DFT results

the reaction Ir(cod)* + O* → Ir* + cyclo[CH(O)CH2CH2CHCHCH2CH2CH]* on Ir(100), cod: 1,5-cyclooctadiene | r²SCAN+rVV10//rev-vdW-DF2 (remark: this method puts whole depositions too far uphill) | ΔE_rxn (species adsorbed separately) 0.84 eV
bond-breaking step that turns adsorbed CH₂C(C)CC into adsorbed CHC(C)CC plus hydrogen adatom on Al/Ru-terminated RuAl(110) | RPBE//rev-vdW-DF2 (remark: not checked against measurements) | ΔE_rxn (species adsorbed separately) 0.80 eV
elementary step Al(C₂H₅)I₂* → Al(C₂H₅)I* + I* on the Al/Cu-terminated θ-CuAl₂(101) surface | RPBE//rev-vdW-DF2 (remark: this method puts whole depositions too far uphill) | ΔE_rxn (species adsorbed separately) -0.11 eV
the reaction Al(dmap)(CH3)* → Al(CH3)* + dmap* on Al/Cu-terminated η2-CuAl(001) (axes b < c < a), dmap: 1-dimethylamino-2-propoxide | RPBE//rev-vdW-DF2 (remark: this method puts whole depositions too far uphill) | ΔE_rxn (species adsorbed separately) 0.30 eV
Rh(CH₂CHCH₂)₃(a) → Rh(CH₂CHCH₂)₂(a) + CH₂CHCH₂(a) on iodine-precovered rhodium (111) at 3.8 I nm⁻², 1.57 nm² cell | optB88-vdW//rev-vdW-DF2 (remark: this method puts whole depositions too far uphill) | ΔE_rxn (species adsorbed separately) -1.86 eV